Calculated properties

When the reaction O-H* + Si3H8 → O-SiH2(SiH3)* + SiH4 (first ligand exchange) on α-cristobalite SiO2(101) surface with 4.9 single silanol groups/nm² (lateral cell size 1.63 nm²) is calculated with HSE06-D3(BJ)//r2SCAN+rVV10 with a CCSD(T) cluster correction (remark: r2SCAN+rVV10 missed its lab check on barriers), the intrinsic activation energy (adsorbed state to transition state) is 1.94 eV, the energy of the transition state with respect to the infinitely separated reactants is 1.37 eV, the back-reaction barrier from the surface-bound products is 2.81 eV and the largest energy rise from any state to any later state along the reaction coordinate, including product desorption is 1.94 eV.